Compound  Space group  Case  Method  Result
ordered In0.6Ga0.4N  Cm  Si substitutional on N (site 2 of 5), 1/15 substitution  DFT-r2SCAN  substitution energy E_sub 3.8 eV
BaPd4Ge4(001) surface  I4/m  9.5-Å-thick slab  DFT-r2SCAN  theoretical electronic band gap 0.0 eV
Pd2InF8  C2/m  neutral H interstitial, 33-atom supercell, referenced to the pure elements  PET-MAD-S 1.6 (machine-learned potential)  formation energy E_f -0.5 eV
Hf2ZrNbN4  P-6m2  -  HISS  mean density of states in a window of roughly ±0.2 eV centred on EF 0.311 states/eV per atom